Simulation summary

With r²SCAN+rVV10, we obtain for monoclinic P21/c ZrO2 doped with 6.25% Sn on the cation sites (clamped to the polar phase's (001) plane at -2% biaxial strain, in its own lowest orientation, one quasi-random Zr30Sn2O64 cell) a mean Bader charge on Sn atoms of 2.62 e, a mean Bader charge on Zr atoms of 2.68 e and a mean Bader charge on O atoms of -1.34 e.